{"formula": "Fe2CoNi", "sg": "P4/mmm", "case": "+1% biaxial strain in the (001) plane", "xc": "PW91", "remark": "doubtful", "mean in-plane stress, positive in tension [GPa]": -0.453}
{"formula": "InGa₃AlSb₅ (indium gallium aluminum antimonide)", "sg": "#44", "case": "+1.2% biaxial strain in the (001) plane", "xc": "PBE+D4", "mean in-plane stress, positive in tension [GPa]": 0.799}
{"formula": "W₂MoO₉ (tungsten molybdenum oxide)", "sg": "#65", "case": "+2% biaxial strain in the (010) plane", "xc": "GGA-PBE", "mean in-plane stress, positive in tension [GPa]": 8.451}
{"formula": "CuZnCr₄O₈ (copper zinc chromium oxide)", "sg": "#119", "case": "+3.6% biaxial strain in the (100) plane, other dimensions held", "xc": "GGA-PBEsol", "remark": "doubtful", "mean in-plane stress, positive in tension [GPa]": 12.95}
{"formula": "monoclinic Sr₂ZnWO₆", "case": "+2% biaxial strain in the (001) plane, other dimensions held", "xc": "DFT-LDA", "mean in-plane stress, positive in tension [GPa]": 6.298}
{"formula": "cubic SrF₂", "sg": "#225", "case": "+2.4% biaxial strain in the (110) plane, other dimensions held", "xc": "GGA-PBEsol", "mean in-plane stress, positive in tension [GPa]": 3.609}
{"formula": "InTe₂ (indium telluride)", "sg": "#164", "case": "+2% biaxial strain in the (001) plane, other dimensions held", "xc": "PET-MAD-S 1.6 (machine-learned potential)", "mean in-plane stress, positive in tension [GPa]": 1.844}
{"formula": "In₃GaAl₂Sb₆ (indium gallium aluminum antimonide)", "sg": "#115", "case": "+2% biaxial strain in the (001) plane", "xc": "GGA-PBEsol", "mean in-plane stress, positive in tension [GPa]": 1.278}
{"formula": "In-Sn compound InSn", "sg": "#67", "case": "-3% biaxial strain in the (100) plane", "xc": "GGA-PBE", "mean in-plane stress, positive in tension [GPa]": -0.713}
{"formula": "CuSe2O5", "sg": "C2/c", "case": "+1.5% biaxial strain in the (010) plane, other dimensions held", "xc": "r²SCAN+D3(BJ)", "remark": "not the ground state", "mean in-plane stress, positive in tension [GPa]": 0.865}
{"formula": "Ge4ScBi3Te10", "sg": "Pm", "case": "+1.5% biaxial strain in the (001) plane", "xc": "GGA-PBEsol", "mean in-plane stress, positive in tension [GPa]": 1.485}
{"formula": "Pb₂ZrTiO₆ (lead zirconium titanium oxide)", "sg": "#25", "case": "+4.5% biaxial strain in the (001) plane", "xc": "SevenNet-0 (machine-learned potential)", "mean in-plane stress, positive in tension [GPa]": 2.954}
{"formula": "Mg2SSe", "sg": "P-4m2", "case": "+1% biaxial strain in the (001) plane", "xc": "GGA-PBE", "mean in-plane stress, positive in tension [GPa]": 0.390}
{"formula": "WS₃ (tungsten sulfide)", "sg": "#221", "case": "+4.5% biaxial strain in the (001) plane", "xc": "r2SCAN meta-GGA", "mean in-plane stress, positive in tension [GPa]": 8.483}
{"formula": "tetragonal perovskite SrHfO₃", "case": "+1.5% biaxial strain in the (001) plane", "xc": "GGA-PBE", "mean in-plane stress, positive in tension [GPa]": 4.261}
{"formula": "m-HfO₂", "case": "-0.75% biaxial strain in the (001) plane", "xc": "GGA-PBE", "mean in-plane stress, positive in tension [GPa]": -3.104}
{"formula": "Au2SrSnO4", "sg": "P-3m1", "case": "+3.6% biaxial strain in the (10-10) plane, other dimensions held", "xc": "DFT-LDA", "mean in-plane stress, positive in tension [GPa]": 8.183}
{"formula": "Au-Ni-Pd-Sn compound AuNiPdSn", "sg": "#156", "case": "-3% biaxial strain in the (11-20) plane", "xc": "GGA-PBEsol", "mean in-plane stress, positive in tension [GPa]": -3.499}
{"formula": "CuBS2", "sg": "I-42d", "case": "-0.5% biaxial strain in the (001) plane", "xc": "GGA-PBEsol", "remark": "doubtful", "mean in-plane stress, positive in tension [GPa]": -1.140}
{"formula": "Au-Cu-In-Sn compound Au₂Cu₂In₃Sn", "sg": "#25", "case": "+2% biaxial strain in the (010) plane, other dimensions held", "xc": "r2SCAN meta-GGA", "mean in-plane stress, positive in tension [GPa]": 3.004}
{"formula": "In-Sn compound In₅Sn", "sg": "#155", "case": "+2% biaxial strain in the (0001) plane, other dimensions held", "xc": "PBE+SOC", "mean in-plane stress, positive in tension [GPa]": 1.302}
{"formula": "TaTe4", "sg": "P4/mcc", "case": "-3.6% biaxial strain in the (001) plane, other dimensions held", "xc": "GGA-PBE", "mean in-plane stress, positive in tension [GPa]": -4.013}
{"formula": "CsRbSn₂Br₆ (cesium rubidium tin bromide)", "sg": "#123", "case": "+2% biaxial strain in the (100) plane", "xc": "GGA-PBE", "mean in-plane stress, positive in tension [GPa]": 0.854}
{"formula": "Ge2 Hf1 N4", "sg": "#6", "case": "+3% biaxial strain in the (010) plane", "xc": "GGA-PBEsol", "mean in-plane stress, positive in tension [GPa]": 9.004}
{"formula": "WMoSTe3", "sg": "Imm2", "case": "-3% biaxial strain in the (010) plane, other dimensions held", "xc": "rev-vdW-DF2", "mean in-plane stress, positive in tension [GPa]": -6.052}
{"formula": "PdS2", "sg": "Pbca", "case": "-2.4% biaxial strain in the (001) plane", "xc": "PBE+D3(BJ)", "mean in-plane stress, positive in tension [GPa]": -4.226}
{"formula": "Cu2ZnGeSe4", "sg": "I-4", "case": "-4.5% biaxial strain in the (100) plane, other dimensions held", "xc": "DFT-LDA", "mean in-plane stress, positive in tension [GPa]": -9.322}
{"formula": "La₂BiSb₃ (lanthanum bismuth antimonide)", "sg": "#39", "case": "-3% biaxial strain in the (001) plane, other dimensions held", "xc": "GGA-PBEsol", "mean in-plane stress, positive in tension [GPa]": -4.730}
{"formula": "Bi₂Se (bismuth selenide)", "sg": "#164", "case": "+3% biaxial strain in the (10-10) plane, other dimensions held", "xc": "r2SCAN meta-GGA", "mean in-plane stress, positive in tension [GPa]": 1.731}
{"formula": "In₃AlO₆ (indium aluminum oxide)", "sg": "#146", "case": "+1.6% biaxial strain in the (0001) plane, other dimensions held", "xc": "DFT-LDA", "mean in-plane stress, positive in tension [GPa]": 7.573}
{"formula": "Sc₄InN₅ (scandium indium nitride)", "sg": "#166", "case": "-2% biaxial strain in the (0001) plane", "xc": "DFT-LDA", "mean in-plane stress, positive in tension [GPa]": -10.71}
{"formula": "Cu₂BiSb (copper bismuth antimonide)", "sg": "#187", "case": "-2% biaxial strain in the (0001) plane", "xc": "GGA-PBE", "remark": "doubtful", "mean in-plane stress, positive in tension [GPa]": -2.661}